r²SCAN+rVV10 gives Th₃B₂N₃ (010) (#65) a surface energy of 1.38 J/m2.
r2SCAN gives LiMnIrH₆ (110) (#216) a surface energy of 0.49 J/m2.
r2SCAN gives the (101) surface of LaBO3 (Pnma) a surface energy of 0.82 J/m2.
r2SCAN predicts that Cs₂LiBiF₆ (111) (#225) (remark: perhaps lowered by a distortion) has a surface energy of 0.52 J/m2.
r²SCAN+rVV10 predicts that Cd₄TeS₃ (230) (#31) (remark: perhaps lowered by a distortion) has a surface energy of 0.46 J/m2.
r2SCAN gives the (001) surface of B19 AuCd (Pmma) a surface energy of 0.74 J/m2.
r²SCAN+rVV10 predicts that GeI₂Br₂ (110) (#15) has a surface energy of 0.11 J/m2.
r2SCAN gives Ge₅Si₁₁ (113) (#1) (remark: may be polar) a surface energy of 1.51 J/m2.
r²SCAN+rVV10 predicts that AgCdInS₃ (111) (#9) has a surface energy of 0.60 J/m2.
r2SCAN predicts that Mg₂Ru₂O₇ (100) (#98) has a surface energy of 1.27 J/m2.
r2SCAN gives the (101) surface of NaPb2S3 (Immm) a surface energy of 0.35 J/m2.
r2SCAN gives AcFe₂H₆ (101̄1) (#191) a surface energy of 0.80 J/m2.
r2SCAN gives the (100) surface of Ho4AsS3 (Pm-3m) a surface energy of 0.70 J/m2.
r2SCAN gives the (10-11) surface of HfRuP (P-62m) a surface energy of 2.06 J/m2.
r2SCAN gives ScGa₇N₈ (001) (#8) a surface energy of 1.71 J/m2.
r2SCAN predicts that the (10-12) surface of SmGa2 (P6/mmm) has a surface energy of 1.38 J/m2.